According to HSE06, the H-H pair (H_i–H_i) in bixbyite Y2O3 (charge -1, spin 1/2, about C3 symmetry, nucleus: Y with 6 O at 2.27 to 2.31 Å, 4.36 Å from the atom with the most spin, mean of 3 alike) (remark: this charge is never the stable one; the isotropic part lacks core polarization) has a ⁸⁹Y isotropic hyperfine coupling constant of -2.85 MHz and an A_dip(⁸⁹Y) (A∥ = A_iso + 2A_dip) of -0.44 MHz.
According to HSE06, the W-Y pair (W_Hf–Y_Hf) in monoclinic HfO2 (charge 0, spin 1/2, about C1 symmetry, nucleus: Y with 7 O at 2.16 to 2.35 Å, part of the defect, 3.31 Å from the atom with the most spin) (remark: hardly checked against measurements for such a metal; the isotropic part lacks core polarization) has a ⁸⁹Y isotropic hyperfine coupling constant of -4.04 MHz and an A_dip(⁸⁹Y) (A∥ = A_iso + 2A_dip) of -0.33 MHz.
At the r2SCAN on HSE06 geometries level, the Ti-Y pair (Ti_Hf–Y_Hf) in zircon-type HfSiO4 (charge 0, spin 1/2, about C1 symmetry, nucleus: Y with 8 O at 2.20 to 2.43 Å, part of the defect, 2.33 Å from the atom with the most spin) (remark: the isotropic part lacks core polarization) shows a ⁸⁹Y isotropic hyperfine coupling constant of 1.65 MHz and an A_dip(⁸⁹Y) (A∥ = A_iso + 2A_dip) of -0.54 MHz.